Simulation summary

non-crystalline TiO2 with 4.1 surface OH groups per square nanometer, reaction O-H* + HfCp(OMe)3 → O-Hf(OMe)3* + CpH (HfCp(OMe)3 = (cyclopentadienyl)trimethoxohafnium), A = 1.46 nm² per cell by HSE06-D3(BJ)//r2SCAN+rVV10 (remark: r2SCAN+rVV10 missed its lab check on barriers; a higher saddle may lie on the way; one patch of a glass that a learned potential made) => E_TS − E_IS, with the adsorbed state as initial state (IS) 1.05 eV, saddle-point energy relative to the isolated reactants -1.19 eV
HCOOH* dissociation to CHOH* + O* at the (211) surface of rhodium by RPBE//rev-vdW-DF2 (remark: not checked against measurements) => reaction energy for separately adsorbed reactants and products 0.02 eV